Simulation summary

Task: estimate the r²SCAN with HSE06 band edges result for a dysprosium/aluminum nitride (0001) Schottky junction (remark: this method failed its lab check; 4f levels left out).
Answer: electron injection barrier 1.43 eV and hole injection barrier 4.18 eV

Task: estimate the r²SCAN+rVV10 result for P42/nmc Nb4O5(100) on F-43m gallium arsenide (110) (remark: this method failed a lab check: work of separation).
Answer: work of separation per unit area 2.02 J/m2

Task: estimate the a dielectric-dependent hybrid+SOC result for the β-Al0.5Ga1.5O3/β-Al1.5In0.25Ga0.25O3 interface, pseudomorphic on β-Al1.5In0.25Ga0.25O3(001).
Answer: conduction band offset Ec(β-Al1.5In0.25Ga0.25O3) − Ec(β-Al0.5Ga1.5O3) 0.464 eV, calculated energy gap of β-Al0.5Ga1.5O3 5.608 eV and calculated energy gap of β-Al1.5In0.25Ga0.25O3 6.341 eV

Task: estimate the r²SCAN+rVV10 result for P-6m2 tungsten mononitride (10-10) on P-4m2 AlInAs2(112) [zincblende (110)].
Answer: d_min (film–substrate) 1.95 Å and potential step due to the interface dipole 0.58 eV

Task: estimate the r²SCAN+rVV10 result for Fm-3m Fe3Si(111) on Fm-3m SrPo(100) (remark: this method failed a lab check: work of separation).
Answer: work of separation per unit area 1.27 J/m2

Q: What does r²SCAN+rVV10 give for Pmmn copper monotelluride (001) on P21 ditellurium pentoxide (100) (remark: this method failed a lab check: work of separation)?
A: The work of separation per unit area is 0.45 J/m2.

Q: What does DFT-HSE06 give for Si→As substitution at the CoSi2(110)/Si(110) junction interface (impurity sheet density 1.59×10¹⁴ cm⁻²) (remark: the contact is strongly strained; an idealized interface; the same calculation in r2SCAN failed its lab check)?
A: The energy with respect to the main interfacial site when replacing Si in the silicon interior is 0.68 eV, the energy at the substitutional site in the third Si atomic layer relative to the main interface site is 0.40 eV, the site energy w.r.t. the main interface site (substitutional, 1st Si atomic layer) is 0.00 eV and the energy for Si-site substitution in the CoSi2 interior with respect to the main interfacial site is 0.58 eV.

Task: estimate the r²SCAN with HSE06 band edges result for a ruthenium/Ga2AsP(110) Schottky junction (remark: this method failed a lab check: a barrier's change between two contacts on one III–V crystal; this method failed a lab check: a barrier's change between two nitrides or other such compounds on Si or Ge).
Answer: electron injection barrier 0.89 eV and hole injection barrier 0.92 eV

Task: estimate the HSE06+SOC result for the In0.5625Ga0.4375As0.625P0.375/In0.625Ga0.375As interface, pseudomorphic on InP(001).
Answer: conduction band offset Ec(In0.625Ga0.375As) − Ec(In0.5625Ga0.4375As0.625P0.375) -0.231 eV, valence band offset Ev(In0.5625Ga0.4375As0.625P0.375) − Ev(In0.625Ga0.375As) -0.132 eV, calculated energy gap of In0.5625Ga0.4375As0.625P0.375 0.899 eV and calculated energy gap of In0.625Ga0.375As 0.536 eV

Q: What does DFT-r2SCAN give for S substituting for Ge or Si at the Ti5Si3(0001)/Si0.5Ge0.5(111) interface (impurity sheet density 1.88×10¹⁴ cm⁻²) (remark: another sort of site lies lower; a lone dopant may differ; an idealized interface; this method failed its lab check)?
A: The electron injection barrier at the contact is 0.44 eV and the p-type Schottky barrier height is 0.16 eV.

Task: estimate the r²SCAN+rVV10 result for Pm-3m ScPt(110) on P213 RuGe(110).
Answer: d_min (film–substrate) 2.48 Å and potential step due to the interface dipole -1.40 eV

Task: estimate the r²SCAN+rVV10 with HSE06 band edges result for CuPd(110) on a Pb-ended lead titanate (100) (tetragonal perovskite type) substrate.
Answer: electron injection barrier 1.55 eV